DFT results

Cr2Se2Te, 2D form
functional: r²SCAN+rVV10
net magnetic moment μ: 1.20 μ_B/atom

Co2PtCu in P2/m
functional: r2SCAN
net magnetic moment μ: 1.04 μ_B/atom

FeCoPt2Pd2Ni2 in Pmmm, 1:1 superlattice
functional: LDA
net magnetic moment μ: 0.99 μ_B/atom

CoO2, 2D form
functional: LDA
net magnetic moment μ: 0.32 μ_B/atom

Ce2TeI2, 2D form, two monolayers in the same orientation, iodine above iodine
functional: PBE+D3(BJ)
net magnetic moment μ: 0.47 μ_B/atom

PrTaTe in P4/nmm
functional: HSE03
net magnetic moment μ: 0.67 μ_B/atom

MnCdSn2N2P2 in P3m1, 1:1 superlattice
functional: LAK
net magnetic moment μ: 0.34 μ_B/atom

IrPt2Cu3 in P3m1
functional: PBEsol
net magnetic moment μ: 0.07 μ_B/atom

CoIrNi2Cu4 in Pm, 1 + 1 superlattice
functional: PBE
net magnetic moment μ: 0.35 μ_B/atom

NiSO, 2D form, two monolayers stacked with a 180° twist, oxygen above sulfur
functional: LDA
net magnetic moment μ: 0.08 μ_B/atom

FeCoPt4Ni2 in Pmmm, 1:1 superlattice
functional: LDA
net magnetic moment μ: 0.81 μ_B/atom

CuCo2Ge2 in Pmma
functional: PBE
net magnetic moment μ: 0.11 μ_B/atom

MnSO4 in Cmcm
functional: LAK
net magnetic moment μ: 0.83 μ_B/atom

AlVSe2S2 in Pm, 1:1 superlattice
functional: LDA (VWN)
net magnetic moment μ: 0.00 μ_B/atom

TiVO4 in P-421m, 2 + 2 superlattice
functional: PBE
net magnetic moment μ: 0.17 μ_B/atom

VTeSe, sheet
functional: vdW-DF
net magnetic moment μ: 0.31 μ_B/atom